the reaction MoO2Cl2* → MoO2Cl* + Cl* on Mo(110) precovered with 10.7 O per nm², 1.12 nm² cell | RPBE//rev-vdW-DF2 (remark: the layer has a lower arrangement that the search missed; the barrier may be far too high, as the path may not begin at the reactant's lowest pose; the layer rearranges into a higher form than its reference, and a lower one may exist; no saddle was found on the path) | highest energy on the proposed pathway, relative to the vapour-phase reactant: 0.61 eV | shift in the gas-referenced energy maximum of the proposed path relative to the clean surface: 3.01 eV